Computed values

the transition state of the gas-phase protolysis SiCl(CH3)3 + CH3C(O)OH → SiCl(CH3)2(OC(CH3)(O)) + CH4, singlet path by ωB97X-D3(BJ) => r_H–C (forming bond) 1.32 Å, forming-bond H-C Mayer BO 0.48
W(110) with 5.3 Cl per nm² on its terrace, etch step *WOCl2 + *Cl → WOCl3(g) (the W is an adatom, and takes Cl from the terrace), 1.13 nm² cell by transition-state theory on rev-vdW-DF2//r2SCAN+rVV10 (remark: not checked against measurements; a higher saddle may lie on the way; the products lie above the transition state; the saddle may be that of another motion) => log10 of the rate constant of the barrier-crossing step at 25 °C, with k in s⁻¹ 6.2, log10 of the rate constant of the barrier-crossing step at 250 °C, with k in s⁻¹ 8.8, log10 of the rate constant of the barrier-crossing step at 600 °C, with k in s⁻¹ 10.3
monoclinic ZrO2, Co dopant on a Zr site, charge 0, spin 5/2, about C1 symmetry, nucleus: Co with 6 O at 1.84 to 2.15 Å, part of the defect and with the most spin by r2SCAN on HSE06 geometries => ∫(ρ↑ − ρ↓) dV over the atom's Voronoi cell 3.100 electrons
freestanding (101)-oriented monoclinic HfO2 (P21/c) thin film with a thickness of 3 cation layers, bare by one-shot HSE06 on r2SCAN+rVV10 orbitals and geometries (remark: not checked against measurements; the film left that phase as it relaxed, and what it became depends on the search) => surface excess energy per unit area relative to the parent crystal, averaged over both sides 1.153 J m-2, E − E(bulk monoclinic P21/c) 979.5 meV per cation